First-principles data

amorphous multicomponent oxide with In, Ga and Zn cations in a mole ratio of 5:1:6, O atom (bonded to 2 In and 2 Zn; 3.60 Å from the defect) at interstitial H (charge +1; as a hydroxyl; nearest metals Ga at 2.6 Å, In at 2.7 Å, In at 2.8 Å, In at 2.9 Å and Zn at 3.3 Å)
functional: r2SCAN meta-GGA
remark: such values missed their lab check; a learned potential made the glass; the sign means little, as η is near 1
quadrupole coupling C_Q of ¹⁷O: -2.77 MHz
field-gradient asymmetry η: 0.94

(0001) surface of β-Si₃N₄ terminated by NH₂ (6.0 nm⁻²) and NH (6.0 nm⁻²), etch step (*N)2(*NH)Ti(NH2) + HCl(g) → (*N)2(*NH)TiCl + NH3(g) (HCl replacing NH2; Ti in place of the reacting Si atom), periodic slab with a lateral area of 1.50 nm²
functional: rev-vdW-DF2//r2SCAN+rVV10
remark: r2SCAN+rVV10 missed its lab check on barriers; a higher saddle may lie on the way; the saddle covers only a later part of the step; the saddle covers only part of the step
reverse barrier (from the adsorbed products): 0.13 eV

planar-constrained hexagonal h-AlN with 25% of the cations replaced by Mg and 8.33% by W, cell and ions relaxed to zero stress, single Al₃₂Mg₁₂W₄N₄₈ SQS cell
functional: DFT (PBEsol)
remark: not checked against measurements
lattice constant a: 3.405 Å
lattice constant c: 4.207 Å

tetragonal TiTaN₂ (I4₁/amd, no. 141), vanadium diffusing interstitially, ordered alloy
functional: r2SCAN meta-GGA
Bader charge of V (in the lowest state): 0.75 e
magnetic moment of V (in the lowest state): 0 μB
relaxation volume (in the lowest state): 20.0 Å³
shortest V-N distance (in the lowest state): 1.92 Å
shortest V-Ti distance (in the lowest state): 2.12 Å
shortest V-Ta distance (in the lowest state): 2.49 Å

Al₂SiO₅ (amorphous), one Ne atom, lowest-energy solute site in one amorphous cell, centred 2.95 Å from the nearest atom of the solute-free host, minimum solute–host separation r(Ne–O) = 2.98 Å
functional: r2SCAN+rVV10
remark: not checked against measurements; a learned potential made the glass; bonds of the glass change
solution energy (from the free gas, negative if bound): -0.15 eV
zero-point correction to the solution energy: 0.01 eV

rutile germanium dioxide (P4₂/mnm, no. 136), Fe_Ge, lowest-energy configuration for each charge state
functional: HSE06 hybrid DFT
remark: the supercell may bias an open shell's anisotropy; not checked against measurements
slope of the formation energy with tensile biaxial strain in the (001) plane (charge -1, Fermi level at the valence band top): -83 meV/%
slope of the formation energy with tensile strain under uniaxial stress along [100] (charge -1, Fermi level at the valence band top): -23 meV/%

gas-phase ligand exchange Ta((CH3)3CN)(N(CH3)2)3 + Al(CH3)3 → Ta((CH3)3CN)(N(CH3)2)2(CH3) + Al(N(CH3)2)(CH3)2
functional: transition-state theory with Eckart tunneling on ωB97M-V//ωB97X-D3(BJ)
remark: not checked against measurements; overstated, as the saddle lies below the reactants; the pair may be trapped as a complex
log10 of the reaction probability per collision (100 °C, high-pressure limit): -5.0
log10 of the reaction probability per collision (200 °C, high-pressure limit): -5.6
log10 of the reaction probability per collision (300 °C, high-pressure limit): -6.0
log10 of the reaction probability per collision (400 °C, high-pressure limit): -6.2

the transition state in the aqueous oxidation of the Si-Si bond of Si(SiH3)3-SiH3 (a cluster model of silicon) by H2SO5, 3 further explicit waters, etchant at 1 mol/L, its parts already together, one-step oxidation; at this point: 2 Si-O bonds form, Si-Si breaks, O-O breaks and 2 H transfers
functional: B3LYP-D4/C-PCM
Si-Si distance (bond to the leaving group): 2.446 Å
magnitude of the imaginary frequency: 518 cm-1
Si-O distance (forming bond): 2.635 Å
angle between the forming bond and the bond to the leaving group: 44 degrees

ZrI₄(g) + 4 SiH₃N(CH₃)₂(g) → ZrSi₂(s) + 4 CH₃NCH₂(g) + 2 SiI₂(g) + 8 H₂(g)
functional: r2SCAN+rVV10//rev-vdW-DF2
remark: this method missed its lab check, putting depositions too far uphill
electronic reaction energy: 9.95 eV
reaction free energy with each gas at 1 bar (200 °C): 3.50 eV
reaction free energy with each gas at 1 bar (300 °C): 2.37 eV
reaction free energy with each gas at 1 bar (400 °C): 1.23 eV

encounter complex in the gas-phase protolytic reaction of MoO₂(NH₂)Br with NH₃ yielding MoO₂(NH₂)₂ and HBr, singlet spin state
functional: PW6B95-D3(BJ)//ωB97X-D3(BJ)
remark: not checked against measurements
enthalpy at 298 K relative to the separated reactants: -52.1 kJ/mol

SiO2 on the polar faces of GaN, added Ge atom (bonded to 3 N at 1.78 to 1.80 Å; 1.2 Å into the GaN from the interface at the Ga face (0001) of GaN) at a Ga dangling bond (backed by three N) with Ge in place of the Ga (charge +2; 1.2 Å into the GaN from the interface at the Ga face (0001) of GaN) in a stack
functional: HSE06 hybrid DFT
remark: one small model of the interface
intrinsic-atomic-orbital (IAO) charge of Ge (ground state): 1.35 e

amorphous In-Ga-Zn oxide (In:Ga:Zn = 2:1:3), Zn atom (neighbours O at 1.96, 1.97 and 1.98 Å; H at 1.64 Å; nearest metal Zn at 2.73 Å; 1.64 Å from the defect) at an O vacancy holding two H (charge 0; as two H on metals; the missing O was bonded to 1 Ga and 3 Zn; nearest metals Zn at 1.9 Å, Zn at 2.0 Å, Zn at 2.5 Å, Ga at 3.2 Å and Zn at 3.3 Å)
functional: LAK ΔSCF on r2SCAN geometries
remark: not checked against measurements; a learned potential made the glass
core-level Zn 2p binding-energy shift (relative to its element's mean in the defect-free film): -0.19 eV